Simulation summary

Zn_Hf near the a-HfO2/a-In3GaZn2O8 interface, distance to interface 2 = 2.5 Å, in a-HfO2, O coordination number 7; DFT-r2SCAN (remark: one site in one model; a metastable level in HSE06; the same calculation in HSE06 missed its lab check); transition level above valence band of amorphous In3GaZn2O8 (-1/-2): 0.34 eV